First-principles data

When a (100)-oriented slab of PdNi4 (t_film ≈ 7 Å, surface ∥ parent {211}_cubic, outermost Ni → Co) is calculated with PBEsol+SOC, the work function is 4.7 eV.
When NiCu5Al6 [Cmmm] is calculated with r2SCAN, the density of states within about 0.4 eV of the Fermi level is 0.202 states/eV per atom.
We ran HSE06 on phosphorus on the sulfur site in Pd3S [Cmcm, No. 63] (substitution level 1/8) and found that its density of states within about 0.4 eV of the Fermi level is 0.308 states/eV per atom.
We ran rVV10 on ZnAl2SiAs4 [I-42m, No. 121] and found that its bulk modulus is 65 GPa.
We ran HSE06 on TaWAs2 [Amm2, No. 38] (remark: doubtful: it includes the strain energy of another functional's geometry) and found that its energy of mixing from WAs and TaAs in the Cmcm structure is 9.291 meV/atom.
We ran HSE06 on a neutral copper-on-rhodium antisite defect in Rh2CuAl [P4/mmm, No. 123] (32-atom host supercell) and found that its density of states within about 0.4 eV of the Fermi level is 0.556 states/eV per atom.
When a free-standing 2D crystal of ScI3 (scandium iodide) [R-3, No. 148] (4 layers thick) is calculated with HISS, the ionization energy is 7.3 eV.
We ran PBEsol on a sheet of SnPtO4 and found that its theoretical widest gap near the Fermi level is 2.135 eV and its theoretical gap between filled and empty levels is 2.135 eV.
We ran optB86b-vdW on a neutral B interstitial in PtAgBi2O6 [R3] (30-atom cell) and found that its density of states within about 0.4 eV of the Fermi level is 0.043 states/eV per atom.
We ran r2SCAN on the (010) surface plane of TiIr2 [Cmmm, No. 65] (5.9 Å thick) and found that its mean distance to the nearest neighbour is 2.666 Å, its distance between the film's outermost nuclei is 3.818 Å and its shortest distance between two atoms is 2.647 Å.
When the (10-10) surface plane of KScSe2 [P-3m1, No. 164] (13.6 Å thick) is calculated with PBEsol, the theoretical band gap is 1.5 eV.
We ran LDA on the (10-11) surface plane of MnPt2Al4 [R-3m, No. 166] (10.8 Å thick) and found that its work function is 4.5 eV.
When a neutral Ni vacancy (site 2 of 3) in Ba6Ni5O15 [R32] (26-atom cell, from the pure elements) is calculated with PBEsol, the formation energy is 2.9 eV.
We ran vdW-DF3-opt1 on the (110) surface plane of ordered SrS0.25Se0.75 [P2/c, No. 13] (11.0 Å thick) (remark: doubtful: it includes the strain energy of another functional's geometry) and found that its surface energy is 0.7 J/m2.
When TiIrCoGe [I-4m2, No. 119] is calculated with PBEsol, the bulk modulus is 235 GPa.
We ran SOGGA on the (100) surface plane of TiSiSb [P4/nmm, No. 129] (9.0 Å thick) (remark: doubtful: it includes the strain energy of another functional's geometry) and found that its surface energy is 1.8 J/m2.
We ran HISS on the (10-11) surface of Ta6Ni7 [R-3m] (8.2 Å film) and found that its density of states within about 0.2 eV of the Fermi level is 0.635 states/eV per atom.
We ran HSE06 on gallium on the gold site (next to 2 In, 4 Mg and 3 Y) in Mg2Y3Au3In [Cm, No. 8] (substitution level 1/9) and found that its density of states within about 0.4 eV of the Fermi level is 0.483 states/eV per atom.
We ran LDA on the (10-10) surface of CsIBr2 [R-3m] (14.8 Å film) and found that its theoretical band gap is 1.8 eV.
When ordered Zr0.6Ti0.4N [I4/mmm, No. 139] is calculated with HSE06, the theoretical band gap is 0.0 eV.
We ran rev-vdW-DF2 on the (010) surface of Na2PtS2 [Immm] (16.5 Å film) and found that its work function is 4.8 eV.
When WAgCu [I4mm, No. 107] is calculated with PBEsol, the elastic constant C13 is 164.2 GPa, the elastic constant C33 is 222.8 GPa, the elastic constant C44 is 105.3 GPa, the Poisson's ratio (Hill average) is 0.346, the longitudinal speed of sound in a polycrystal is 4.583 km/s and the transverse speed of sound in a polycrystal is 2.226 km/s.
When the (010) surface of Ti2ZnGe3 [Amm2] (5.5 Å film) is calculated with AM05 (remark: doubtful: the cells may differ in a second way, such as a distortion that only some of them made, so their differences needn't come from the stated change), the work function is 4.1 eV.
When Ru2NiCuAl4 [I4mm, No. 107] is calculated with HSE06 (remark: doubtful: it includes the strain energy of another functional's geometry), the formation energy is -0.7 eV/atom.